First-principles data

## TaW in Cmmm
DFT (r2SCAN) results
crystal density: 18.05 g/cm3
formation energy with respect to competing phases: 46 meV/atom
cohesion energy: 8.02 eV atom⁻¹
electronic density of states at the Fermi level N(E_F): 0.76 per eV per atom

## Sn3Te4 in R-3m, no. 166
vdW-DF3-opt2 results
mean atomic volume: 32.0 Å³/atom

## Ga5As3Te3 in Pc
HSE06 with spin-orbit coupling results
CB-edge spin splitting Δ_c from HSE06: 2 meV
CBM k-linear spin-splitting strength (HSE06+SOC): 0.339 eV Å
Rashba contribution to the spin texture at the conduction band edge (HSE06): 36 %
fraction of the CBM spin texture along a single axis (HSE06): 73 %
overall single-axis fraction of the CBM spin texture (HSE06): 73 %
valley splitting Δ_v of the valence band edge at the HSE06 level: 0.000 meV

## Ti3Os2Zn in P-3m1, no. 164
DFT (r2SCAN) results
magnetic moment per atom: 0.00 μB/atom

## Sn3GeO5 in P21
hybrid DFT (HSE06) results
calculated minimum vertical gap between the valence and conduction bands: 2.64 eV
bandgap calculated with spin–orbit coupling (SOC): 2.30 eV

## AgCu2SbS4 in I-42m, no. 121, (102) surface
r²SCAN+rVV10 results
specific surface energy: 0.50 J/m^2

## inverse perovskite Sm3InN
anisotropic Eliashberg theory in r²SCAN results
anisotropic Migdal–Eliashberg critical temperature T_c calculated with r²SCAN: 0.0 K

## Sc2BiTe in P63/mmc, no. 194
r²SCAN+rVV10 results
ratio of the second-largest to the largest principal plasma energy: 1
solar absorptance of a flat surface: 60 %
daylight transmittance at a film thickness of 10 nm: 42 %
negative of the ratio of the real to the imaginary part of the permittivity at 1064 nm: 0.00
R(1064 nm): 40 %
polarization-dependent reflectance difference (1064 nm): 4 points

## AgSnON in Pmc21, no. 26
hybrid DFT (HSE06) results
mean atomic volume: 18.6 Å³/atom

## CdZnTe2 in I-42d
evGW0 results
calculated band gap: 2.13 eV

## MgGa2Se2S2 in R-3m, no. 166
r²SCAN+rVV10 results
G-modulus: 22 GPa
tensile modulus: 56 GPa

## MgBeSe2 in Pna21, no. 33
DFT (r2SCAN) results
magnetic moment per atom: 0.00 μB/atom